Calculated properties

Within PBE+D3(BJ), hexagonal Mo3ReS6Se2 (space group P-6m2) (+0.5% uniaxial strain along [1-100]) is found to have a density of states N(E) averaged over approximately EF ± 0.4 eV of 0.243 states/eV per atom, a DOS spin polarization near EF of 17.88 %, a maximum atom-resolved spin moment of 0.304 μB, an elastic strain energy of 0.194 meV atom⁻¹ and a uniaxial stress (tension positive) of 0.723 GPa. orthorhombic W3O8 (space group Cmmm) was studied in MS2, where its density of states N(E) averaged over approximately EF ± 0.4 eV equals 0.328 states/eV per atom. Within DFT (r2SCAN), TaNb2N3 (space group P21/m) (+2% uniaxial strain along [001]) is found to have a density of states N(E) averaged over approximately EF ± 0.4 eV of 0.402 states/eV per atom, an elastic strain energy of 0.528 meV atom⁻¹ and a uniaxial stress (tension positive) of 0.165 GPa. trigonal ordered As2Se0.5S0.5 (space group P-3m1) was studied in vdW-DF, where its density of states N(E) averaged over approximately EF ± 0.4 eV equals 0.428 states/eV per atom. Within PBE+D3(BJ), monoclinic ordered PtS0.25SeTe0.75 (space group Pm) (+1.2% shear strain between [010] and [001]) (remark: doubtful) is found to have a density of states N(E) averaged over approximately EF ± 0.4 eV of 0.311 states/eV per atom. hexagonal SmH3O3 was studied in DFT (PBE) (remark: doubtful), where its density of states N(E) averaged over approximately EF ± 0.4 eV equals 0.739 states/eV per atom and its DOS spin polarization near EF equals 99.99 %. Within rev-vdW-DF2, monoclinic BiNbTe4 (space group P2_1/m) (at 1 GPa) is found to have a density of states N(E) averaged over approximately EF ± 0.4 eV of 0.641 states/eV per atom. Within DFT-LDA, WMoN2 (space group P3m1) (-0.75% biaxial strain in the (0001) plane) is found to have a density of states N(E) averaged over approximately EF ± 0.4 eV of 0.387 states/eV per atom and a mean biaxial stress (tension positive) of -5.311 GPa. orthorhombic AgCuAs2S2 (space group Pmn2_1) (-3% biaxial strain in the (010) plane) was studied in TPSS, where its density of states N(E) averaged over approximately EF ± 0.4 eV equals 0.070 states/eV per atom. Within r²SCAN+rVV10, hexagonal TaV4WC6 (space group P-6) (-1.6% biaxial strain in the (0001) plane) is found to have a density of states N(E) averaged over approximately EF ± 0.4 eV of 0.812 states/eV per atom. Within PBE+D3(BJ), monoclinic ordered W0.5Mo0.5Se0.75Te1.25 (space group Pm) (-1.5% biaxial strain in the (001) plane) is found to have a density of states N(E) averaged over approximately EF ± 0.4 eV of 0.301 states/eV per atom, an elastic strain energy of 6.010 meV atom⁻¹ and a mean biaxial stress (tension positive) of -2.813 GPa. TaNbW2Se8 (space group P-6m2) (-0.5% uniaxial strain along [11-20]) was studied in r²SCAN+D3(BJ), where its density of states N(E) averaged over approximately EF ± 0.4 eV equals 0.353 states/eV per atom, its elastic strain energy equals 0.313 meV atom⁻¹ and its uniaxial stress (tension positive) equals -0.850 GPa. monoclinic Fe7Co4Ni3 (space group Pm) was studied in DFT (PBEsol), where its density of states N(E) averaged over approximately EF ± 0.4 eV equals 1.127 states/eV per atom, its DOS spin polarization near EF equals -27.85 % and its maximum atom-resolved spin moment equals 2.529 μB. hexagonal Ta2Nb2ZrWN6 (space group P-6) (on the lattice of Ta2Nb2MoWN6) was studied in revPBE, where its density of states N(E) averaged over approximately EF ± 0.4 eV equals 0.126 states/eV per atom. Within DFT (PBE), orthorhombic VNbC2 (space group Imma) is found to have a density of states N(E) averaged over approximately EF ± 0.4 eV of 0.497 states/eV per atom and an energy relative to the R-3m ordering of 16.65 meV atom⁻¹. rhombohedral Li2Pd3SO8 (space group R-3m) was studied in DFT (r2SCAN), where its density of states N(E) averaged over approximately EF ± 0.4 eV equals 0.372 states/eV per atom.